Cu4Al3Te7 (C2)
functional: r2SCAN meta-GGA
K_0: 56 GPa

CsHf6Zr3N12 (P31m)
functional: r2SCAN meta-GGA
K_0: 83 GPa

Ni7Pd (Fm-3m)
functional: r2SCAN meta-GGA
K_0: 194 GPa

CuCrMo2O8 (P-1)
functional: r²SCAN+U
K_0: 21 GPa

SrBiSbO6 (P312)
functional: r2SCAN meta-GGA
K_0: 92 GPa

titanium(II) sulfide (Pmmn)
functional: r²SCAN+rVV10
K_0: 138 GPa

zinc(II) sulfide (R3m)
functional: r2SCAN meta-GGA
K_0: 78 GPa
expt.: ZnS (β, F-43m): bulk modulus = 76.6 GPa

Y3Si6N11 (P4bm)
functional: r2SCAN meta-GGA
K_0: 153 GPa